CaAuCd3 (I4mm)
functional: PET-OMat-S (machine-learned potential)
mean atomic volume: 25.0 Å^3/atom

barium aluminum hafnium oxide BaAl2HfO6 (R-3, #148)
functional: revTPSS
onset energy of strong light absorption (abs. coeff. 10/μm): 5.568 eV
spectral reflectance at 589 nm: 9.214 %
real part of the complex refractive index at 589 nm: 1.872
imaginary part of the refractive index at 589 nm: 0.000
real part of the complex refractive index at 193 nm: 2.239
imaginary part of the refractive index at 193 nm: 0.743

CdZrSi2O7 (C2)
functional: BEEF-vdW
harmonic average of the effective mass of holes over crystal directions: 2.677 mₑ

intermetallic NbMo2Ni (R-3m, #166)
functional: r²SCAN+rVV10
enthalpy of formation: 0.34 eV atom⁻¹

LaSc3As4 (Cmmm), on the lattice of LaY3As4
functional: TM
density of states N(E) averaged over approximately EF ± 0.2 eV: 0.118 states/eV per atom

CrPt7 (I4/mmm), +3% uniaxial strain along [001], other dimensions held
functional: SevenNet-l3i5 (machine-learned potential)
E_strain: 10.97 meV atom⁻¹
uniaxial stress (tension positive): 7.244 GPa

B2ClBr5 (Pm, #6)
functional: HSE06+D3
calculated bandgap: 5.07 eV

HfWSnS6 (R-3)
functional: rev-vdW-DF2
mean atomic volume: 21.7 Å^3/atom

FeIr8 (I4/mmm)
functional: PBEsol+DMFT
largest lasting magnetic moment of any d shell in the paramagnetic regime: 1.012 Bohr magnetons
largest instantaneous d-shell moment m_inst: 2.123 Bohr magnetons
quasiparticle mass enhancement factor m*/mb: 1.318

potassium aluminum hydride K2AlH5 (P4/mmm, #123)
functional: DFT-PBEsol
enthalpy of formation: -0.26 eV atom⁻¹

Cs2SnBrCl3I2 (Fmm2, #42)
functional: PBE0-1/3
calculated bandgap: 3.63 eV

SnSi7 (P-4m2), on the lattice of GeSi7
functional: DFT-PBEsol
bulk elastic modulus: 108 GPa

CdSnSTe (I-4m2)
functional: DFT-PBEsol
enthalpy of formation: -0.33 eV atom⁻¹

Ti2Co3NiSiGe3 (P1), +2% uniaxial strain along [100]
functional: DFT-PBEsol
calculated bandgap: 0.00 eV

intermetallic CoAuAgIn (F-43m, #216)
functional: LAK
remark: not the ground state; doubtful: it includes the strain energy of another functional's geometry
enthalpy of formation: 0.15 eV atom⁻¹

silver titanium tin sulfide AgTiSnS4 (Imma, #74)
functional: PET-OMAD-S (machine-learned potential)
mean atomic volume: 20.6 Å^3/atom